Computed values

Hf on Al's site next to O on N's site in wurtzite AlN (P63mc) (charge +1, spin 1/2, about C1 symmetry, nucleus: Al with 3 N at 1.89 to 1.90 Å and 1 O at 2.02 Å, 2.97 Å from the atom with the most spin) was studied in DD-PBE0 on HSE06 geometries, where its e²qQ/h of ²⁷Al equals 12.3 MHz and its net unpaired spin inside the atomic Voronoi polyhedron equals 0.187 electrons.
Within PBEsol on HSE06 geometries, the Ge_Al–Si_Al pair in corundum (Al2O3) (charge -1, spin 1/2, about C3 symmetry, nucleus: Al with 6 O at 1.87 to 2.07 Å, 2.87 Å from the atom with the most spin) (remark: this charge is never the stable one) is found to have an e²qQ/h of ²⁷Al of 3.46 MHz and a net unpaired spin inside the atomic Voronoi polyhedron of 0.066 electrons.